DFT results

When ZrN (Fm-3m) is measured, the formation enthalpy is -87 kcal/mol (298 K). When ZrN (P6_3/mmc, No. 194) is calculated with rev-vdW-DF2, the E_form is -1.64 eV atom⁻¹.
When a 2D slab of Sb2SeTe2 (parallel bilayer, Te-on-Te stacking) is calculated with HSE06@PBE, the calculated lowest direct band-gap energy E_dir is 0.640 eV.
When Mg2ZnCuO4 (P-6m2, No. 187) (superlattice with 1/1 periodicity) is calculated with SevenNet-0 (machine-learned potential), the V/N is 11.4 Å³/atom.
When NaAgAu2O2 (Cmme, No. 67) (superlattice with 1/1 periodicity) is calculated with GGA-PBEsol, the conduction-band effective mass is 1.14 m_0.
In the lab, MoSe2 (P63/mmc) shows a static permittivity of 20 (in the basal plane). We ran PBE+D3(BJ) on 3R-MoSe2 and found that its ε(0) is 15.1.
When cubic BaZrO3 is calculated with PBE+U, the conduction-band effective mass is 0.48 m_0.
We ran GGA-PBE on Ba4TeSe3 (Pm-3m, No. 221) and found that its calculated bandgap energy is 1.84 eV.
We ran GGA-PBEsol on BaLaAl4 (P6/mmm, No. 191) and found that its V/N is 26.1 Å³/atom.